Relaxed structures from a DFT study of an ordered monolayer of the thiol C12H26S (R-SH → RS* + H*, R = dodecyl, H* on a surface anion) on bare anatase TiO2(101)

They can include metastable forms, forms that only their symmetry keeps from distorting, and reference structures, such as a clean host or a free molecule. Many lattices were held, and may come from another functional. Learned potentials proposed many of the starting structures, and made any amorphous part.

A slab (24 C, 52 H, 32 O, 2 S and 16 Ti atoms), relaxed in rev-vdW-DF2 with the first 12 atoms held:
126
Lattice="1.8875 5.1237 0 -7.5501 0 0 0 0 48" pbc="T T F"
O -3.777 1.525 1
O -0.002 1.525 1
O -5.664 3.627 1.66
O -1.889 3.627 1.66
Ti -3.776 3.12 1.879
Ti -0.001 3.12 1.879
Ti -3.777 0.345 2.408
Ti -0.002 0.345 2.408
O -3.777 5.083 2.402
O -0.002 5.083 2.402
O -3.776 2.171 3.378
O -0.001 2.171 3.378
O -5.666 5.034 4.478
O -1.89 5.035 4.47
Ti -3.78 1.66 5.339
Ti -0.003 1.652 5.337
O -5.667 2.067 5.394
O -1.89 2.067 5.393
O -3.779 3.566 5.976
O -0.003 3.566 5.981
Ti -1.89 3.949 6.032
Ti -5.668 3.944 6.054
O -3.784 0.619 6.887
O 0 0.617 6.893
O -5.663 3.521 8.032
O -1.894 3.529 8.009
Ti -3.782 0.2 8.862
Ti 0 0.182 8.86
O -5.668 0.576 8.94
O -1.892 0.584 8.916
O -3.781 2.075 9.52
O -0.002 2.076 9.514
Ti -5.671 2.472 9.618
Ti -1.887 2.48 9.551
O -5.675 4.246 10.437
O -1.888 4.24 10.423
O -1.885 1.995 11.509
O -5.663 1.997 11.575
Ti -5.666 3.819 12.466
Ti -1.899 3.837 12.454
O -3.782 4.241 12.464
O -0.006 4.212 12.475
Ti -1.888 1.055 13.022
Ti -5.671 1.036 13.161
O -3.761 0.544 13.26
O -0.022 0.549 13.295
O -1.912 2.665 13.91
O -5.673 2.717 13.958
H 0.242 3.154 15.379
S -5.594 0.08 15.674
H -4.305 2.099 15.988
H -3.336 0.603 16.121
H -6.612 0.887 16.101
C -4.273 1.091 16.432
S -0.351 3.116 16.602
H -0.991 0 17.122
H -5.625 3.675 17.233
C 0.934 4.081 17.484
C -4.407 1.106 17.949
H -5.419 1.46 18.223
H -3.43 3.016 18.243
H -4.331 0.069 18.327
H -2.346 1.634 18.377
C -3.362 1.984 18.637
C 0.707 4.054 18.991
H -0.322 4.387 19.224
H -0.267 0.857 19.346
H 0.787 3.014 19.362
H -4.809 4.622 19.475
C 1.713 4.945 19.726
C -3.537 1.99 20.155
H -4.568 2.31 20.404
H -3.446 0.954 20.538
H -2.644 3.925 20.52
H -1.509 2.576 20.633
C -2.541 2.885 20.888
C 1.533 4.939 21.244
H -1.387 0.127 21.493
H 0.526 1.757 21.611
H -5.915 3.902 21.621
H -5.878 0.416 21.719
C -6.911 0.717 21.977
C -2.718 2.864 22.405
H -3.755 3.16 22.658
H -2.603 1.825 22.772
H -1.854 4.811 22.781
H -0.7 3.478 22.893
C -1.737 3.771 23.146
C -7.085 0.697 23.497
H -0.572 0.989 23.75
H -6.23 2.648 23.878
H -5.078 4.782 23.864
H -5.068 1.321 23.986
C -6.107 1.608 24.24
C -1.917 3.743 24.663
H -2.957 4.026 24.915
H -2.958 0.573 25.043
H -1.79 2.704 25.026
H 0.094 4.374 25.156
C -0.946 4.658 25.407
C -6.286 1.579 25.758
H 0.223 1.862 26.009
H -6.161 0.54 26.121
H -5.449 3.534 26.142
H -4.277 2.217 26.247
C -5.317 2.496 26.504
C -1.129 4.629 26.924
H -2.169 4.914 27.173
H -2.174 1.457 27.309
H -1.005 3.59 27.289
H -1.009 0.135 27.42
C -2.047 0.419 27.673
C -5.485 2.47 28.025
H -6.529 2.736 28.285
H -5.337 1.437 28.395
H -4.68 4.443 28.381
H -3.484 3.148 28.473
C -4.521 3.412 28.75
C -2.24 0.378 29.188
H -3.26 0.69 29.466
H -0.205 4.48 29.576
H -1.531 1.04 29.71
C -4.669 3.386 30.27
H -5.684 3.682 30.577
H -4.483 2.376 30.671
H -3.958 4.073 30.756
